HSE12s predicts that the (010) BiRuSb surface (#14) (thickness t = 10.2 Å) has a calculated band-gap energy of 0.00 eV.
vdW-DF2 predicts that the (110) surface of Ca3LaGe2 (Pmc21) (12.7 Å film) has a calculated band-gap energy of 0.00 eV.
PBEsol predicts that the (110) Rb₂SiF₆ surface (#225) (thickness t = 8.9 Å) has a calculated band-gap energy of 6.65 eV.
r²SCAN predicts that Cd₅Pd₄ (#139) has a calculated band-gap energy of 0.00 eV.
HSE06 gives the (110) GaInAsSb surface (#17) (thickness t = 13.0 Å) a calculated band-gap energy of 1.12 eV.
HSE06 predicts that the (112̄0) Lu₂O₂Se surface (#194) (thickness t = 3.7 Å) has a calculated band-gap energy of 3.58 eV.
PBEsol gives the (001) Rh₃W surface (#59) (thickness t = 14.2 Å) a calculated band-gap energy of 0.00 eV.
PBEsol gives the (110) Al₂Co₃Si surface (#123) (thickness t = 5.9 Å) a calculated band-gap energy of 0.00 eV.
WC predicts that Ag₂Cs₃Cl₃Br₂ (#139) has a calculated band-gap energy of 1.61 eV.
HISS+SOC gives the (112̄0) LuLiTe₂ surface (#166) (thickness t = 18.9 Å) a calculated band-gap energy of 1.79 eV.
LDA gives the (010) Ni₂CoVSi₅ surface (#44) (thickness t = 3.8 Å) (remark: doubtful: the gap is so narrow that the bands may be crossed or inverted) a calculated band-gap energy of 0.04 eV.
PBEsol predicts that Hg₃AgAu₃Mg₂ (#8) has a calculated band-gap energy of 0.00 eV.
HSE06 gives a (112̄0) surface slab of CuSr (t ≈ 8 Å, outermost Cu atoms replaced with Ag) a calculated band-gap energy of 0.00 eV.
PBEsol predicts that the (010) Fe₂ScYCGe₂ surface (#8) (thickness t = 9.6 Å) has a calculated band-gap energy of 0.00 eV.
HSE06 gives a (110) surface slab of Rh₂NbCa (about 9 Å thick, orientation given in the ordered crystal's axes, with strontium in place of the outermost calcium) a calculated band-gap energy of 0.00 eV.
r²SCAN predicts that the (101) surface of Zr3NbPd2 (P4/mmm) (12.7 Å film) has a calculated band-gap energy of 0.00 eV.